{"compound": "CH3C(C)C adsorbed on the Ru (0001) facet", "method": "rev-vdW-DF2", "net Bader charge on the adsorbate [e]": -0.93, "work function change on adsorption (one adsorbate per 1.02 nm²) [eV]": -0.34, "highest harmonic wavenumber of the adsorbate [cm-1]": 3017}
{"compound": "hydroxylated (-111) surface of monoclinic HfO2 with 2.3 terminal and 2.3 bridging OH groups per nm²", "system": "surface Hf atom (bonded to 6 O and H; 1.6 Å below the adsorbate-free surface's top heavy atom) beside the adsorbed product of the step O-Hf(NMe2)3* → O-HfH(NMe2)2* + MeN=CH2 (earlier: Hf(NMe2)4 binds at O-H and loses NMe2 as HNMe2), coverage 0.76 per nm²", "method": "PBEsol ΔSCF on r2SCAN+rVV10 geometries", "remark": "its lab check passed, but had no case like this; its calibration, in a metal, may not carry over; the product may have lower forms; less sure for a transition metal in a compound", "core-level Hf 4f7/2 binding energy (from the vacuum level of the adsorbate-free surface, calibrated to one measured line) [eV]": 20.96}
{"compound": "OH-terminated amorphous SiO2 (4.1 OH nm⁻²)", "system": "reaction O-H* + HfCp2Me2 → O-Hf(C5H5)2Me* + CH4 (HfCp2Me2 = bis(cyclopentadienyl)dimethylhafnium) at a full inhibitor layer of acetic acid (bound by AcOH + OH* → C2H3O2* + H2O; 3.4 per nm²), 1.45 nm² cell, gas at 10 Pa", "method": "transition-state theory on HSE06-D3(BJ)//r2SCAN+rVV10", "remark": "not checked against measurements; one patch of a glass that a learned potential made; the slab has a lower form; with estimated vibrations", "log10 of the rate constant of the reaction from the adsorbed state in s⁻¹ (250 °C)": -4.1}
{"compound": "silicon carbide", "space_group": "F-43m", "system": "B_Si at the (111) intrinsic stacking fault, charge -1, relative to its site in the bulk on the polar fault's lower-energy side", "method": "PBEsol on rescaled r2SCAN geometries (VASP)", "remark": "not checked against measurements; uncertain by about 0.01 eV from the potential step across the fault", "site energy (0.3 Å from the fault's middle towards the cation face, in hexagonal stacking) [eV]": 0.124, "site energy (2.2 Å from the fault's middle towards the anion face, in hexagonal stacking) [eV]": 0.016, "site energy (4.7 Å from the fault's middle towards the anion face, in cubic stacking) [eV]": -0.004}
{"compound": "reaction [Co(C6H4O2)(H2O)4] + C6H4O2²⁻ ⇌ [Co(C6H4O2)2]²⁻ + 4 H2O in aqueous solution", "system": "ligand, in any protonation state: catecholate", "method": "r2SCAN-D4/SMD//B3LYP-D4 with 12 explicit outer waters", "remark": "the same calculation in ωB97M-V/SMD missed its lab check; the method's mean absolute error on like measurements is 1.9 log units", "log10 of the binding constant at 25 °C": 3.3}
{"compound": "P at the Σ9 (221)[1-10] symmetric tilt grain boundary in fcc Rh", "system": "one solute atom per 0.87 nm²", "method": "PBEsol", "remark": "only its sign in r2SCAN was checked against measurements", "Rice-Wang change in the work of separation per solute atom (negative if embrittling) (solute at its most stable site on either fracture surface) [eV]": -0.53}
{"compound": "low-density amorphous InGaZnO4 (5.53 g/cm³)", "system": "In atom (with a share of the trapped electrons; neighbours O at 2.12, 2.21, 2.24 and 2.42 Å; nearest metal In at 2.77 Å; 4.03 Å from the defect) at interstitial H (charge -1; as a hydroxyl; nearest metals Zn at 2.4 Å, Zn at 2.4 Å, Ga at 2.5 Å, In at 2.9 Å and Ga at 2.9 Å)", "method": "r2SCAN", "remark": "not checked against measurements; a learned potential made the glass; metals trap two of the electrons, and in HSE06 such forms are almost never as stable as charge +1; includes a lasting rearrangement of the glass; without the cell's charged background, about 0.2 eV higher per unit of positive charge; with the core hole its sign may differ", "initial-state In 1s binding-energy shift (relative to its element's mean in the defect-free film) [eV]": 0.36, "initial-state In 1s binding-energy shift (relative to the same atom without the defect) [eV]": 0.45}
{"compound": "vanadium trialuminide", "space_group": "I4/mmm", "system": "antisite vanadium on the aluminum sublattice, the 2b Al site, D022 structure", "method": "RPBE", "remark": "it's magnetic in only some functionals", "local magnetic moment of the V defect atom along the cell's [μB]": 0.00}
{"compound": "amorphous ternary oxide containing indium and gallium in a mole ratio of 1 to 1", "system": "In atom (bonded to 5 O at 2.10 to 2.24 Å), defect-free, quenched sample 4", "method": "r2SCAN with semicore states", "remark": "such values missed their lab check, which had only other elements; a learned potential made the glass", "quadrupole coupling C_Q of ¹¹⁵In [MHz]": 274}
{"compound": "tantalum phosphide", "space_group": "I41md", "system": "suspended (100)-oriented film, 0.5 nm in thickness,, 3 atomic layers", "method": "PBEsol on rescaled r2SCAN geometries", "remark": "not checked against measurements", "excess energy over the bulk crystal (0 K) [eV/atom]": 1.201, "excess energy per nominal surface area (0 K) [J/m²]": 3.08}
{"compound": "3R-MoS2", "space_group": "R3m", "system": "Mg on Mo's site", "method": "r2SCAN+rVV10 with HSE06 band edges", "remark": "a lower state may be missing; such peaks were too low in GaN", "emission peak if radiative (hole capture at charge -2) [eV]": 0.84}
{"compound": "wurtzite AlN", "space_group": "P63mc", "system": "B on Al's site next to O on N's site, in its lowest form at each charge", "method": "r2SCAN", "remark": "not checked against measurements", "lowest principal value of the elastic dipole (positive if it expands the crystal) (charge -1, Fermi level at the valence band top) [eV]": -11.1, "middle principal value of the elastic dipole (positive if it expands the crystal) (charge -1, Fermi level at the valence band top) [eV]": -7.8, "highest principal value of the elastic dipole (positive if it expands the crystal) (charge -1, Fermi level at the valence band top) [eV]": 8.2}